compound & symmetry & functional & result \\
\hline
SrGe2 & P-3m1 & r2SCAN+rVV10 & net magnetic moment 0.0 μB/atom \\
SrPdF$_5$ & C2/c & HSE06 & theoretical least direct gap 2.97 eV \\